Calculated properties

According to r2SCAN+rVV10, amorphous Si72Y28 oxynitride with 60% N (remark: a learned potential made the glass) has a high-frequency dielectric constant of 3.81 and a zero-frequency dielectric constant of 11.0. At the r2SCAN+rVV10 level, a-Te-Si-Ge (37 at.% Si and 10 at.% Ge, balance Te) (remark: a learned potential made the glass) shows a high-frequency dielectric constant of 9.69 and a zero-frequency dielectric constant of 12.4. According to r2SCAN+rVV10, amorphous Si78Ge12Al10 oxide (remark: a learned potential made the glass) has a high-frequency dielectric constant of 2.18 and a zero-frequency dielectric constant of 4.08. According to r2SCAN+rVV10, a-Ca19.8O56.1Al19Si2.7Mg2.4 (remark: a learned potential made the glass) has a high-frequency dielectric constant of 2.86 and a zero-frequency dielectric constant of 9.87. According to r2SCAN+rVV10, amorphous Si79Ca21 oxynitride with 18% N (remark: a learned potential made the glass) has a high-frequency dielectric constant of 2.62 and a zero-frequency dielectric constant of 6.65. At the r2SCAN+rVV10 level, amorphous Bi50Pb36Zr14 oxide (remark: a learned potential made the glass; the cells have voids) shows a high-frequency dielectric constant of 4.90 and a zero-frequency dielectric constant of 25.7. According to r2SCAN+rVV10, amorphous La32Nb28Zr28Bi12 oxide (remark: a learned potential made the glass) has a high-frequency dielectric constant of 4.60 and a zero-frequency dielectric constant of 26.1. According to r2SCAN+rVV10, amorphous silicon sodium aluminum oxide (Na/(Si+Na+Al) = 0.3, Al/(Si+Na+Al) = 0.16) (remark: a learned potential made the glass) has a high-frequency dielectric constant of 2.23 and a zero-frequency dielectric constant of 6.09. At the r2SCAN+rVV10 level, amorphous hafnium magnesium oxide (Hf0.94Mg0.06O1.94) (remark: a learned potential made the glass) shows a high-frequency dielectric constant of 4.37 and a zero-frequency dielectric constant of 19.9. According to r2SCAN+rVV10, a-Si0.818N0.182:H (34 at.% H, ρ = 2.168 g/cm³) (remark: a learned potential made the glass) has a high-frequency dielectric constant of 9.27 and a zero-frequency dielectric constant of 11.7. According to r2SCAN+rVV10, a-ITO (In:Sn = 54:46) (remark: a learned potential made the glass) has a high-frequency dielectric constant of 4.39 and a zero-frequency dielectric constant of 17.4. According to r2SCAN+rVV10, a-B-H-C-N (29 at.% H, 15 at.% C and 10 at.% N, balance B, 2.484 g/cc) (remark: a learned potential made the glass; the glass is under strong stress) has a high-frequency dielectric constant of 8.20 and a zero-frequency dielectric constant of 12.2. According to r2SCAN+rVV10, a-SiBON (20.6 at.% Si, 18.3 at.% B, 45.8 at.% O and 15.3 at.% N) (remark: a learned potential made the glass; the cells have voids) has a high-frequency dielectric constant of 2.55 and a zero-frequency dielectric constant of 4.45. According to r2SCAN+rVV10, amorphous lanthanum titanium zirconium scandium oxide (Ti/(La+Ti+Zr+Sc) = 0.23, Zr/(La+Ti+Zr+Sc) = 0.16, Sc/(La+Ti+Zr+Sc) = 0.12) (remark: a learned potential made the glass) has a high-frequency dielectric constant of 4.49 and a zero-frequency dielectric constant of 24.4. According to r2SCAN+rVV10, a-ZTO (Sn:Zn = 58:42) (remark: a learned potential made the glass) has a high-frequency dielectric constant of 4.33 and a zero-frequency dielectric constant of 16.0. At the r2SCAN+rVV10 level, amorphous tantalum tellurium oxide (Ta/(Ta+Te) = 0.35) (remark: a learned potential made the glass) shows a high-frequency dielectric constant of 4.46 and a zero-frequency dielectric constant of 21.3. According to r2SCAN+rVV10, amorphous Hf92Al8 oxide (remark: a learned potential made the glass) has a high-frequency dielectric constant of 4.25 and a zero-frequency dielectric constant of 19.3. At the r2SCAN+rVV10 level, amorphous Hf71Ti14Al9Zr6 oxide (remark: a learned potential made the glass) shows a high-frequency dielectric constant of 4.46 and a zero-frequency dielectric constant of 18.8. At the r2SCAN+rVV10 level, amorphous As37Ge31S32 (remark: a learned potential made the glass) shows a high-frequency dielectric constant of 10.1 and a zero-frequency dielectric constant of 15.5. According to r2SCAN+rVV10, a-As-Te-Si-Se (26 at.% Te, 24 at.% Si and 20 at.% Se, balance As) (remark: a learned potential made the glass) has a high-frequency dielectric constant of 8.88 and a zero-frequency dielectric constant of 11.7. At the r2SCAN+rVV10 level, amorphous zinc germanium indium oxide (Ge/(Zn+Ge+In) = 0.3, In/(Zn+Ge+In) = 0.2) (remark: a learned potential made the glass) shows a high-frequency dielectric constant of 3.75 and a zero-frequency dielectric constant of 11.2. At the r2SCAN+rVV10 level, amorphous hafnium silicon tantalum oxide (Hf0.85Si0.1Ta0.05O2.025) (remark: a learned potential made the glass) shows a high-frequency dielectric constant of 4.29 and a zero-frequency dielectric constant of 19.0. According to r2SCAN+rVV10, a-Se-P-Ge-As (12 at.% P, 11 at.% Ge and 9 at.% As, balance Se) (remark: a learned potential made the glass) has a high-frequency dielectric constant of 7.33 and a zero-frequency dielectric constant of 13.1. According to r2SCAN+rVV10, a-AlON (45.5 at.% Al, 27.3 at.% O and 27.3 at.% N) (remark: a learned potential made the glass) has a high-frequency dielectric constant of 3.60 and a zero-frequency dielectric constant of 9.64.